According to HSE06 hybrid DFT, the (0001) surface of Co3Ni (P63/mmc) (7.9 Å film) has a computed band gap of 0.00 eV.